{"formula": "beta-cristobalite silica", "sg": "I4̄2d, no. 122", "xc": "DFT-LDA", "E − E(P41212) [meV per atom]": -0.33}